Formula; Space group; Method; Result
Ta4NbIn; C2/m; DFT-r2SCAN; "Ta 5d partial density of states at the Fermi level per eV per Ta atom 0.75; Nb 4d partial density of states at the Fermi level per eV per Nb atom 0.53; In 5s partial density of states at the Fermi level per eV per In atom 0.025; In 5p partial density of states at the Fermi level per eV per In atom 0.19"
Zn2Au2Mg; No. 139; DFT-r2SCAN; "Au 5d partial density of states at the Fermi level per eV per Au atom 0.048; Zn 3d partial density of states at the Fermi level per eV per Zn atom 0.006"
LaCu2Ga; R-3m; DFT-r2SCAN; "La 5d partial density of states at the Fermi level per eV per La atom 1.34; La 4f partial density of states at the Fermi level per eV per La atom 0.093; Cu 3d partial density of states at the Fermi level per eV per Cu atom 0.12; Ga 4s partial density of states at the Fermi level per eV per Ga atom 0.035; Ga 4p partial density of states at the Fermi level per eV per Ga atom 0.69"
Ir3TaCa2; No. 194; DFT-r2SCAN; "Ca 3d partial density of states at the Fermi level per eV per Ca atom 0.21; Ta 5d partial density of states at the Fermi level per eV per Ta atom 0.81; Ir 5d partial density of states at the Fermi level per eV per Ir atom 0.39"
HfZr2Pd4As4; Pm; DFT-r2SCAN; "Hf 5d partial density of states at the Fermi level per eV per Hf atom 0.19; Zr 4d partial density of states at the Fermi level per eV per Zr atom 0.18; Pd 4d partial density of states at the Fermi level per eV per Pd atom 0.062; As 4s partial density of states at the Fermi level per eV per As atom 0.004; As 4p partial density of states at the Fermi level per eV per As atom 0.059"
Ca5Au4Ge; P4/mmm; DFT-r2SCAN; "Ca 3d partial density of states at the Fermi level per eV per Ca atom 0.52; Au 5d partial density of states at the Fermi level per eV per Au atom 0.044; Ge 4s partial density of states at the Fermi level per eV per Ge atom 0.032; Ge 4p partial density of states at the Fermi level per eV per Ge atom 0.41"
Ba6BiTe2I3; C2/m; r2SCAN+rVV10; "Ba 5d partial density of states at the Fermi level per eV per Ba atom 0.67; Bi 6s partial density of states at the Fermi level per eV per Bi atom 0.001; Bi 6p partial density of states at the Fermi level per eV per Bi atom 0.063; Te 5s partial density of states at the Fermi level per eV per Te atom 0.001; Te 5p partial density of states at the Fermi level per eV per Te atom 0.033; I 5p partial density of states at the Fermi level per eV per I atom 0.031"
D023 Al3Zr; -; DFT-r2SCAN; "Zr 4d partial density of states at the Fermi level per eV per Zr atom 0.55; Al 3p partial density of states at the Fermi level per eV per Al atom 0.10"
Hf3Cu2Zn4; C2/m; DFT-r2SCAN; "Hf 5d partial density of states at the Fermi level per eV per Hf atom 1.54; Cu 3d partial density of states at the Fermi level per eV per Cu atom 0.21; Zn 3d partial density of states at the Fermi level per eV per Zn atom 0.025"
Bi2Ti4Hf3; No. 12; DFT-r2SCAN; "Hf 5d partial density of states at the Fermi level per eV per Hf atom 0.65; Ti 3d partial density of states at the Fermi level per eV per Ti atom 0.86; Bi 6s partial density of states at the Fermi level per eV per Bi atom 0.015; Bi 6p partial density of states at the Fermi level per eV per Bi atom 0.095"
Ag3PuF8; C2/m; r2SCAN+U; "Ag 4d partial density of states at the Fermi level per eV per Ag atom 1.33; Pu 6d partial density of states at the Fermi level per eV per Pu atom 0.024; Pu 5f partial density of states at the Fermi level per eV per Pu atom 0.089; F 2p partial density of states at the Fermi level per eV per F atom 0.17"
In2Au8Ag3; No. 65; DFT-r2SCAN; "Ag 4d partial density of states at the Fermi level per eV per Ag atom 0.036; Au 5d partial density of states at the Fermi level per eV per Au atom 0.079; In 5s partial density of states at the Fermi level per eV per In atom 0.11; In 5p partial density of states at the Fermi level per eV per In atom 0.54"
Ta2NbMo8; C2/m; DFT-r2SCAN; "Ta 5d partial density of states at the Fermi level per eV per Ta atom 0.39; Nb 4d partial density of states at the Fermi level per eV per Nb atom 0.36; Mo 4d partial density of states at the Fermi level per eV per Mo atom 0.41"
PtTe2; No. 186; r2SCAN+rVV10; "Pt 5d partial density of states at the Fermi level per eV per Pt atom 0.24; Te 5s partial density of states at the Fermi level per eV per Te atom 0.020; Te 5p partial density of states at the Fermi level per eV per Te atom 0.30"
Mg5Ca3; No. 65; DFT-r2SCAN; Ca 3d partial density of states at the Fermi level per eV per Ca atom 0.88
Pt3Pd12Rh; No. 123; DFT-r2SCAN; "Rh 4d partial density of states at the Fermi level per eV per Rh atom 1.60; Pd 4d partial density of states at the Fermi level per eV per Pd atom 1.27; Pt 5d partial density of states at the Fermi level per eV per Pt atom 1.47"
Ga3AuNi4; No. 123; DFT-r2SCAN; "Ni 3d partial density of states at the Fermi level per eV per Ni atom 0.70; Au 5d partial density of states at the Fermi level per eV per Au atom 0.16; Ga 4s partial density of states at the Fermi level per eV per Ga atom 0.037; Ga 4p partial density of states at the Fermi level per eV per Ga atom 0.31"
CuTa5S; No. 216; DFT-r2SCAN; "Ta 5d partial density of states at the Fermi level per eV per Ta atom 0.44; Cu 3d partial density of states at the Fermi level per eV per Cu atom 0.080; S 3p partial density of states at the Fermi level per eV per S atom 0.055"
BaAg3Te3; P63/m; r2SCAN+rVV10; "Ag 4d partial density of states at the Fermi level per eV per Ag atom 0.22; Ba 5d partial density of states at the Fermi level per eV per Ba atom 0.20; Te 5s partial density of states at the Fermi level per eV per Te atom 0.009; Te 5p partial density of states at the Fermi level per eV per Te atom 1.05"
ZnMg15; No. 187; DFT-r2SCAN; Zn 3d partial density of states at the Fermi level per eV per Zn atom 0.004
Y5Au2; C2/c; DFT-r2SCAN; "Y 4d partial density of states at the Fermi level per eV per Y atom 0.88; Au 5d partial density of states at the Fermi level per eV per Au atom 0.056"
AlPdRhZr; No. 216; DFT-r2SCAN; "Zr 4d partial density of states at the Fermi level per eV per Zr atom 0.68; Rh 4d partial density of states at the Fermi level per eV per Rh atom 0.75; Pd 4d partial density of states at the Fermi level per eV per Pd atom 0.38; Al 3p partial density of states at the Fermi level per eV per Al atom 0.51"
Zn5Ag7Mg; No. 44; DFT-r2SCAN; "Ag 4d partial density of states at the Fermi level per eV per Ag atom 0.037; Zn 3d partial density of states at the Fermi level per eV per Zn atom 0.006"
Fe3NiIr4; I4/mmm; DFT-r2SCAN; "Fe 3d partial density of states at the Fermi level per eV per Fe atom 0.34; Ni 3d partial density of states at the Fermi level per eV per Ni atom 0.61; Ir 5d partial density of states at the Fermi level per eV per Ir atom 0.54"